Simulation summary

HSE06 on r²SCAN geometries gives an H atom (neighbours Zn at 1.70 Å (which has 3 O), In at 1.91 Å (5 O), In at 2.18 Å (5 O); nearest O at 2.41 and 2.47 Å) at interstitial H (charge -1; as H on metal; nearest metals Zn at 1.7 Å, In at 1.9 Å, In at 2.2 Å, In at 2.8 Å and In at 3.2 Å) in amorphous indium gallium zinc oxide with an atomic ratio of In:Ga:Zn = 3:1:2 (remark: such values missed their lab check, which had only other elements; a learned potential made the glass; usually not the lowest form at this charge) a C_Q(²H) of -0.039 MHz and an EFG asymmetry parameter η of 0.87.
r²SCAN predicts that an H atom (of a hydroxyl; nearest O at 1.009 and 1.60 Å; its O has Ga at 1.87 Å (which has 4 O), Ga at 1.91 Å (4 O)) at interstitial H (charge +1; as a hydroxyl; nearest metals Ga at 2.4 Å, Ga at 2.5 Å, Ga at 2.5 Å, Zn at 3.0 Å and Ga at 3.1 Å) in amorphous Ga-Zn-O with Ga:Zn = 5:1 (remark: such values missed their lab check, which had only other elements; a learned potential made the glass) has a C_Q(²H) of 0.172 MHz and an EFG asymmetry parameter η of 0.07.
LAK on r²SCAN geometries gives an H atom (of a hydroxyl; nearest O at 0.974 and 1.81 Å; its O has Zn at 1.96 Å (which has 4 O), Zn at 2.01 Å (4 O), Zn at 2.09 Å (4 O)) at an O vacancy holding two H (charge +2; as one H on metal and a hydroxyl; the missing O was bonded to 2 Ga and 1 Zn; nearest metals Ga at 1.8 Å, Zn at 2.2 Å, Ga at 2.9 Å, Zn at 3.1 Å and Ga at 3.2 Å) in amorphous Ga-Zn-O with Ga:Zn = 1:1 (remark: such values missed their lab check, which had only other elements; a learned potential made the glass) a C_Q(²H) of 0.262 MHz and an EFG asymmetry parameter η of 0.05.